At the r2SCAN level, ordered Mg0.4Zn0.6O in Cm, monoclinic (ε_biax = +2.4% in the (001) plane) shows a volume per atom of 12.0 Å³/atom.
At the PET-OMat-S (machine-learned potential) level, W2NbCrN4 in P3m1, trigonal (ε_biax = +1% in the (0001) plane) shows a volume per atom of 10.2 Å³/atom.
At the PBEsol level, Sr2PbZrO6 in P4/mmm, tetragonal shows a volume per atom of 14.6 Å³/atom.
According to PBE+U, K2Mn3ZrF12 in R-3m, rhombohedral has a volume per atom of 18.8 Å³/atom.